Computed values

Formula; Space group; Functional; Result
Na3S6SbSc2; C2/m; r2SCAN with spin–orbit coupling; "valence spin splitting 0.00 meV; valence spin splitting coefficient α 0.00 eV Å; conduction spin splitting 0.00 meV; conduction spin splitting coefficient α 0.00 eV Å"
H2NO3RbS; Pbca; r2SCAN with spin–orbit coupling; "valence spin splitting 0.00 meV; valence spin splitting coefficient α 0.00 eV Å; conduction spin splitting 0.00 meV; conduction spin splitting coefficient α 0.00 eV Å"
parawollastonite (CaO3Si); -; r2SCAN with spin–orbit coupling; "valence spin splitting 0.00 meV; valence spin splitting coefficient α 0.00 eV Å; conduction spin splitting 0.00 meV; conduction spin splitting coefficient α 0.00 eV Å"
Rb2ThO3; C2/m; r2SCAN with spin–orbit coupling; "valence spin splitting 0.00 meV; valence spin splitting coefficient α 0.00 eV Å; conduction spin splitting 0.00 meV; conduction spin splitting coefficient α 0.00 eV Å"
C16H13BrN4O4S; P-1; r2SCAN with spin–orbit coupling; "valence spin splitting 0.00 meV; valence spin splitting coefficient α 0.00 eV Å; conduction spin splitting 0.00 meV; conduction spin splitting coefficient α 0.00 eV Å"
barium indium fluoride BaInF5; C2/c; r2SCAN with spin–orbit coupling; "valence spin splitting 0.00 meV; valence spin splitting coefficient α 0.00 eV Å; conduction spin splitting 0.00 meV; conduction spin splitting coefficient α 0.00 eV Å"
Al4As2BaO12; I4/m; r2SCAN with spin–orbit coupling; "valence spin splitting 0.00 meV; valence spin splitting coefficient α 0.00 eV Å; conduction spin splitting 0.00 meV; conduction spin splitting coefficient α 0.00 eV Å"
RbSrAs; P4/nmm; r2SCAN with spin–orbit coupling; "valence spin splitting 0.00 meV; valence spin splitting coefficient α 0.00 eV Å; conduction spin splitting 0.00 meV; conduction spin splitting coefficient α 0.00 eV Å"
calcium molybdenum oxide CaMo2O7; P21; r2SCAN with spin–orbit coupling; "valence spin splitting 2 meV; conduction spin splitting 20 meV"
Cs2Rb5Au3O2; I4/mmm; r2SCAN with spin–orbit coupling; "valence spin splitting 0.00 meV; valence spin splitting coefficient α 0.00 eV Å; conduction spin splitting 0.00 meV; conduction spin splitting coefficient α 0.00 eV Å"
intermetallic Cs2NaInBi2; Ibam; r2SCAN with spin–orbit coupling; "valence spin splitting 0.00 meV; valence spin splitting coefficient α 0.00 eV Å; conduction spin splitting 0.00 meV; conduction spin splitting coefficient α 0.00 eV Å"
BaHfO6SrZr; P21; r2SCAN with spin–orbit coupling; "valence spin splitting 0.00 meV; conduction spin splitting 0.00 meV; conduction spin splitting coefficient α 0.08 eV Å"
lead lanthanum bromide PbLa2Br2; R-3m; r2SCAN with spin–orbit coupling; "valence spin splitting 0.00 meV; valence spin splitting coefficient α 0.00 eV Å; conduction spin splitting 0.00 meV; conduction spin splitting coefficient α 0.00 eV Å"
C21H14O2Se; P1; r2SCAN with spin–orbit coupling; "valence spin splitting 5 meV; conduction spin splitting 0.00 meV"
C17H16Br2N2; P21; r2SCAN with spin–orbit coupling; "valence spin splitting 0.00 meV; conduction spin splitting 0.00 meV"
cadmium chloride CdCl6; P-1; r2SCAN with spin–orbit coupling; "valence spin splitting 0.00 meV; valence spin splitting coefficient α 0.00 eV Å; conduction spin splitting 0.00 meV; conduction spin splitting coefficient α 0.00 eV Å"
C12H10Cl3P; C2/c; r2SCAN with spin–orbit coupling; "valence spin splitting 0.00 meV; valence spin splitting coefficient α 0.00 eV Å; conduction spin splitting 0.00 meV; conduction spin splitting coefficient α 0.00 eV Å"
rubidium nickel telluride Rb2Ni3Te4; Fmmm; r2SCAN with spin–orbit coupling; "valence spin splitting 0.00 meV; valence spin splitting coefficient α 0.00 eV Å; conduction spin splitting 0.00 meV; conduction spin splitting coefficient α 0.00 eV Å"
foordite Nb2O6Sn; -; r2SCAN with spin–orbit coupling; "valence spin splitting 0.00 meV; valence spin splitting coefficient α 0.00 eV Å; conduction spin splitting 0.00 meV; conduction spin splitting coefficient α 0.00 eV Å"
Rb2Sb2OF10; P21/c; r2SCAN with spin–orbit coupling; "valence spin splitting 0.00 meV; valence spin splitting coefficient α 0.00 eV Å; conduction spin splitting 0.00 meV; conduction spin splitting coefficient α 0.00 eV Å"
rubidium cadmium oxide Rb2Cd3O4; C2/c; r2SCAN with spin–orbit coupling; "valence spin splitting 0.00 meV; valence spin splitting coefficient α 0.00 eV Å; conduction spin splitting 0.00 meV; conduction spin splitting coefficient α 0.00 eV Å"
SrBeGeO4; I-4; r2SCAN with spin–orbit coupling; "valence spin splitting 16 meV; conduction spin splitting 0.00 meV"
C5H5AgO4; C2/c; r2SCAN with spin–orbit coupling; "valence spin splitting 0.00 meV; valence spin splitting coefficient α 0.00 eV Å; conduction spin splitting 0.00 meV; conduction spin splitting coefficient α 0.00 eV Å"
intermetallic KSrHgBi; F-43m; r2SCAN with spin–orbit coupling; "valence spin splitting 5 meV; valence spin splitting coefficient α 0.38 eV Å; conduction spin splitting 17 meV; conduction spin splitting coefficient α 0.76 eV Å"
C16H14N2OS; P21; r2SCAN with spin–orbit coupling; "valence spin splitting 0.00 meV; conduction spin splitting 0.00 meV"
HNTh; F-43m; r2SCAN with spin–orbit coupling; "valence spin splitting 600 meV; conduction spin splitting 0.00 meV"
Br4Cl2Zr3; P3m1; r2SCAN with spin–orbit coupling; "valence spin splitting 1 meV; conduction spin splitting 8 meV"
Bi6O12Se; R-3; r2SCAN with spin–orbit coupling; "valence spin splitting 0.00 meV; valence spin splitting coefficient α 0.00 eV Å; conduction spin splitting 0.00 meV; conduction spin splitting coefficient α 0.00 eV Å"
C4F2LiN4P; Pbcm; r2SCAN with spin–orbit coupling; "valence spin splitting 0.00 meV; valence spin splitting coefficient α 0.00 eV Å; conduction spin splitting 0.00 meV; conduction spin splitting coefficient α 0.00 eV Å"
lithium cerium bromide Li2CeBr6; P-31c; r2SCAN with spin–orbit coupling; "valence spin splitting 0.00 meV; valence spin splitting coefficient α 0.00 eV Å; conduction spin splitting 0.00 meV; conduction spin splitting coefficient α 0.00 eV Å"
cadmium zinc selenide CdZnSe2; Pnma; r2SCAN with spin–orbit coupling; "valence spin splitting 0.00 meV; valence spin splitting coefficient α 0.00 eV Å; conduction spin splitting 0.00 meV; conduction spin splitting coefficient α 0.00 eV Å"
C4H8O2; P-1; r2SCAN with spin–orbit coupling; "valence spin splitting 0.00 meV; valence spin splitting coefficient α 0.00 eV Å; conduction spin splitting 0.00 meV; conduction spin splitting coefficient α 0.00 eV Å"